## hexagonal TiNbAl in P63/mmc
r2SCAN results
net moment: 0.00 μB per atom